Computed values

According to RPBE, diffusion of the pair of substitutional Ti and a vacancy on Si sites along the (011) twin boundary in MnP-type NiSi (remark: not checked against measurements) has a point-defect segregation energy from bulk NiSi (negative if exothermic) of -0.33 eV.